Calculated properties

compound & symmetry & system & measured & theory & remark & E$_{surf}$ [J/m^2] \\
\hline
Ti$_{5}$Ni$_{3}$(110) slab & P4/mmm & t$_{film}$ = 10.5 Å & - & LDA & doubtful: it includes the strain energy of another functional's geometry & 2.19 \\
Ti$_{4}$In(010) slab & Immm & t$_{film}$ = 5.8 Å & - & PET-MAD-S 1.6 (machine-learned potential) & - & 1.94 \\
Rh$_{2}$AgZn$_{3}$(110) slab & P4/mmm & t$_{film}$ = 8.6 Å & - & SevenNet-0 (machine-learned potential) & - & 1.30 \\
RbCrSe2 & P-3m1 & (11-20) surface, 5.7 Å film & - & mBEEF & doubtful: it includes the strain energy of another functional's geometry & 0.45 \\
hexagonal Laves phase GdOs$_{2}$(10$\bar{1}$0) slab & - & t$_{film}$ = 4.6 Å & - & MACE-MPA-0 (machine-learned potential) & - & 1.72 \\
SrHOBr(11$\bar{2}$0) slab & P6$_{3}$mc & t$_{film}$ = 8.3 Å & - & SevenNet-0 (machine-learned potential) & - & 0.36 \\
Ba$_{2}$TlPCl$_{2}$(11$\bar{2}$0) slab & P$\bar{6}$m2 & t$_{film}$ = 8.9 Å & - & LDA & doubtful: it includes the strain energy of another functional's geometry & 0.41 \\
BaSr4O5 & C2/m & (010) surface, 7.3 Å film & - & MACE-MPA-0 (machine-learned potential) & - & 0.94 \\
MnPt$_{2}$Zn$_{8}$(010) slab & Immm & t$_{film}$ = 10.5 Å & - & HSE & not the ground state; doubtful: it includes the strain energy of another functional's geometry & 0.79 \\
Y2RhSn & P21/m & (100) surface, 11.6 Å film & - & vdW-DF3-opt1 & doubtful: it includes the strain energy of another functional's geometry & 1.17 \\
Ta & P63/mmc & (0001) surface, 9.3 Å film & Ta (Im-3m): mean surface energy = 2.5 J/m² (solid at melting point) & HSE & doubtful: it includes the strain energy of another functional's geometry & 3.78 \\
CaMgCu$_{2}$P$_{2}$(11$\bar{2}$0) slab & P$\bar{3}$m1 & t$_{film}$ = 3.9 Å & - & HSE & doubtful: it includes the strain energy of another functional's geometry & 0.94 \\
CaRhP(001) slab & P2$_{1}$3 & t$_{film}$ = 12.3 Å & - & vdW-DF3-opt1 & doubtful: it includes the strain energy of another functional's geometry & 1.49 \\
Sr$_{2}$OTe(010) slab & Cmcm & t$_{film}$ = 14.6 Å & - & HISS & doubtful: it includes the strain energy of another functional's geometry & 0.52 \\
HfMo$_{2}$N$_{3}$(10$\bar{1}$0) slab & P6$_{3}$22 & t$_{film}$ = 8.7 Å & - & PET-OMat-S (machine-learned potential) & - & 2.08 \\
Ba$_{2}$LaRh(101) slab & P4/nmm & t$_{film}$ = 4.0 Å & - & SOGGA & doubtful: it includes the strain energy of another functional's geometry & 0.61 \\
Ir$_{3}$Co$_{4}$(11$\bar{2}$0) slab & R$\bar{3}$m & t$_{film}$ = 6.6 Å & - & LDA & doubtful: it includes the strain energy of another functional's geometry & 3.46 \\
Co$_{2}$PtNi$_{2}$Al$_{5}$(110) slab & P4/mmm & t$_{film}$ = 6.0 Å & - & HSE & doubtful: it includes the strain energy of another functional's geometry & 2.00 \\
TaNb$_{4}$Mn$_{5}$(101) slab & P4/mmm & t$_{film}$ = 11.9 Å & - & WC & doubtful: it includes the strain energy of another functional's geometry & 3.60 \\
ZrAg$_{2}$In(110) slab & P4mm & t$_{film}$ = 4.5 Å & - & r²SCAN & - & 1.12 \\
Mg$_{2}$La$_{3}$In$_{4}$(010) slab & C2/m & t$_{film}$ = 9.9 Å & - & r²SCAN & - & 0.96 \\
In$_{2}$Al$_{2}$PSb$_{3}$(010) slab & Cm & t$_{film}$ = 8.7 Å & - & HSE & - & 0.53 \\
Ti$_{4}$PdS$_{8}$(110) slab & I$\bar{4}$m2 & t$_{film}$ = 9.9 Å & - & GGA-PBEsol & - & 0.36 \\
CdHgS$_{2}$(100) slab & P$\bar{4}$m2 & t$_{film}$ = 6.2 Å & - & r2SCAN+rVV10+SOC & doubtful: it includes the strain energy of another functional's geometry & 0.50 \\